Within PBEsol, Ag (remark: doubtful) is found to have a density of states within about 0.2 eV of the Fermi level of 0.263 states/eV per atom. Within PBEsol, ScInAlN3 (space group P3m1) is found to have an elastic Debye temperature of 695.7 K.